Calculated properties

ordered SnS1.5Se0.5 (No. 11), ε_biax = -1.5% in the (001) plane
functional: PBE+D3(BJ)
calculated band gap: 0.72 eV